First-principles data

According to hybrid DFT (HSE06), Li2C5O5·2H2O in C2/c has a calculated VBM–CBM gap of 2.43 eV.